At the LAK level, a W substitutional on Mo in Mo$_2$K$_3$O$_7$I [P6$_3$/mmc, No. 194] (1 in 4) (remark: doubtful: it includes the strain energy of another functional's geometry) shows a substitution energy E$_{sub}$ of -0.34 eV.

According to PET-MAD-S 1.6 (machine-learned potential), a Ga substitutional on Ge in GeSb$_2$Te$_4$ (GST124) [R-3m, No. 166] (1 in 4) has a substitution energy E$_{sub}$ of -0.57 eV.